GdCd$_4$O(BO$_3$)$_3$ (space group Cm) by BEEF-vdW => site-resolved spin magnetic moment of Gd 6.81 Bohr magnetons
β-gallium(II) sulfide by optB86b-vdW => a-axis lattice constant 3.603 Å, unit-cell edge length c 15.567 Å [measured: a = 3.586 Å (GaS type)]